Calculated properties

According to r²SCAN+rVV10, wurtzite-phase ZnO(0001), hydroxylated at 5.6 bridging OH per nm², with a subsequently adsorbed load of 0.9 HCl per nm² (1.08 nm^2 surface supercell) (remark: a rebuilt layer, which a real surface needn't reach; from a provisional projection; the polar slab has an unscreened field) has an average O-Zn back-bond ICOHP before surface modification (bonds that stay intact, surface O that receives 1 added H) of -1.60 eV and a mean ICOHP of the intact O–Zn back bonds after modification, for surface O bonded to 1 added H of -1.82 eV.